Calculated properties

Task: estimate the r2SCAN+U and HSE06 result for CaMn$_{4}$O$_{6}$ [P2$_{1}$] (remark: signs depend on the cell's orientation).
Answer: piezoelectric stress coefficient (e34) -0.11 C/m² and piezoelectric stress coefficient (e36) -0.13 C/m²

Task: estimate the r2SCAN+rVV10 and r2SCAN result for Ag$_{3}$TaS$_{4}$ [P$\bar{4}$3m] (remark: signs depend on the cell's orientation).
Answer: piezoelectric stress coefficient (e14) -0.03 C/m²

Task: estimate the r²SCAN result for Li3VO4·6H2O [R3] (remark: signs depend on the cell's orientation).
Answer: piezoelectric stress coefficient (e11) -0.01 C/m², piezoelectric stress coefficient (e14) -0.01 C/m², piezoelectric stress coefficient (e15) -0.04 C/m², piezoelectric stress coefficient (e22) 0.04 C/m², piezoelectric stress coefficient (e31) -0.09 C/m² and piezoelectric stress coefficient (e33) 0.03 C/m²

Q: What does r²SCAN give for Ta2O5 [Cm] (remark: signs depend on the cell's orientation)?
A: The piezoelectric stress coefficient (e11) is -0.78 C/m², the piezoelectric stress coefficient (e12) is 0.38 C/m², the piezoelectric stress coefficient (e13) is 0.92 C/m², the piezoelectric stress coefficient (e15) is 0.09 C/m², the piezoelectric stress coefficient (e24) is -0.12 C/m² and the piezoelectric stress coefficient (e26) is 0.33 C/m².

Task: estimate the r²SCAN result for Cu$_{2}$ZnSiTe$_{3}$S [Cm] (remark: signs depend on the cell's orientation).
Answer: piezoelectric stress coefficient (e31) 0.17 C/m², piezoelectric stress coefficient (e32) -0.03 C/m², piezoelectric stress coefficient (e33) 0.06 C/m² and piezoelectric stress coefficient (e35) 0.00 C/m²

Task: estimate the r²SCAN result for CuPt-ordered GaAlAs2 [R3m] (remark: signs depend on the cell's orientation).
Answer: piezoelectric stress coefficient (e15) 0.10 C/m², piezoelectric stress coefficient (e22) 0.12 C/m², piezoelectric stress coefficient (e31) 0.08 C/m² and piezoelectric stress coefficient (e33) -0.16 C/m²

Task: estimate the r²SCAN result for BaSrMgSi2O7 [P21] (remark: signs depend on the cell's orientation).
Answer: piezoelectric stress coefficient (e14) -0.16 C/m², piezoelectric stress coefficient (e16) -0.06 C/m², piezoelectric stress coefficient (e21) -0.18 C/m², piezoelectric stress coefficient (e22) -0.17 C/m², piezoelectric stress coefficient (e23) -0.01 C/m² and piezoelectric stress coefficient (e25) 0.05 C/m²

Task: estimate the r²SCAN result for Ho(CH$_{3}$ON)$_{2}$(HCO$_{2}$)$_{3}$ [C2] (remark: signs depend on the cell's orientation).
Answer: piezoelectric stress coefficient (e34) -0.04 C/m² and piezoelectric stress coefficient (e36) -0.12 C/m²